We ran harmonic transition-state theory on r2SCAN+rVV10//rev-vdW-DF2 on the reaction TaH(Cp)* → TaH* + (Cp)* on Si-terminated TaSi2(10-12) (remark: the same calculation in rev-vdW-DF2 missed its lab check on barriers; the surface itself rearranges) and found that its log10 of the backward rate constant in site⁻¹ s⁻¹ at 300 °C and unit coverages is 6.8.